Computed values

formula	space group	system	method	remark	result
Nb2Mo3	-	thin (100)-oriented layer, roughly 13 Å in thickness, a {211} face of the cubic parent, outermost molybdenum substituted with tungsten	PBE	-	mean nearest-neighbour (NN) spacing 2.656 Å; separation of the outermost nuclei along the surface normal 11.41 Å; nearest-neighbour separation between a substitutional atom and the host film 2.542 Å
ordered TaS0.5Se1.5	R3m	two-dimensional (2D) nanosheet, 1-layer-thick film	PBE+D3(BJ)	-	cleavage energy E_cl 0.6 J/m^2
ordered Ga0.5Al1.5O3	R3	neutral gallium monovacancy, 40 atoms per supercell	r²SCAN	-	mean outward displacement of first-shell atoms from the defect site 0.130 Å; largest atomic shift in the host crystal 0.267 Å
TiCoSi	Pnma	(010)-oriented surface, film thickness 7.3 Å	LDA	doubtful: it includes the strain energy of another functional's geometry	surface energy σ 3.1 J/m^2
alpha-cristobalite-like carbon dioxide	-	(001)-oriented surface, film thickness 12.7 Å	PBE	-	ionisation energy 9.2 eV
BaSrHfTiO6	Pmmm	-	PBE	-	calculated density 6.713 g/cm^3; mean nearest-neighbour (NN) spacing 2.179 Å; unit-cell parameter a 4.094 Å; b 5.750 Å; unit-cell parameter c 5.751 Å; average distance d_avg from Hf to the 6 nearest atoms 2.073 Å
Ti4CrFe2Ni	R3m	-	r2SCAN+rVV10	doubtful: it includes the strain energy of another functional's geometry	formation energy per atom -0.2 eV atom⁻¹
epsilon-HfH2	I4/mmm	neutral N interstitial, 24-atom cell	r2SCAN+rVV10	-	N(E) within ~0.4 eV of E_F 0.239 states/eV per atom